DFT results

Q: What does r²SCAN give for Gd4NaS5 (R-3m)?
A: The ΔE_f is -2.2 eV per atom.